Computed values

At the HISS+SOC level, In₃K₂ (I4/mmm, tetragonal) shows a calculated VBM–CBM gap of 0.61 eV.
According to r2SCAN, Y2SO6 (I-42m) has a cell volume per atom of 12.6 A^3/atom.